DFT results

Formula, Space group, Case, Functional, Remark, Result
GaInSb2 (11-20) surface, P3m1, 4.5 Å thick layer, PET-OMAD-S+D3(BJ) (machine-learned potential), -, surface energy 0.61 J/m2
Zr2PtZn, P4mm, "(110) surface, 7.1 Å film", PBE, -, work function 4.09 eV
Ga2AlAs3, Imm2, "(010) surface, 12.1 Å film", HSE06@PBE, -, ionization energy 5.47 eV
ZnPt6Li, P4/mmm, "neutral Va(Pt) (next to 2 Li, 8 Pt and 2 Zn), supercell of 32 atoms", PBEsol, -, density of states within about 0.4 eV of the Fermi level 0.700 states/eV per atom
Mo3VS8, Imm2, -, r²SCAN+D3(BJ)-ATM, doubtful, density of states within about 0.4 eV of the Fermi level 0.228 states/eV per atom
Ti2CN, R-3m, -, PBEsol, -, formation energy -1.46 eV/atom
Nb2CN, Imm2, "B(C), 12.5% B doping", r2SCAN, -, density of states within about 0.4 eV of the Fermi level 0.526 states/eV per atom
thallous oxide, R-3m, "sheet, 4L", rev-vdW-DF2, -, electron affinity 4.20 eV
Co3Fe (111) surface, Pm-3m, 6.0 Å thick layer, LDA, -, net magnetic moment 1.86 μB/atom
Zn2BeS3, P3m1, "neutral Va(Zn) (site 1 of 2), supercell of 24 atoms", r2SCAN, -, mean outward shift of the defect site's first shell of neighbours -0.084 Å; largest shift of a host atom 0.120 Å
Sn3TiS7Se, P3m1, -, PBE+D3(BJ), -, calculated gap between filled and empty levels 0.092 eV
elemental silver, -, "neutral N(i), 27-atom cell, chemical potentials of the pure elements", PET-OMat-S (machine-learned potential), -, formation energy 2.96 eV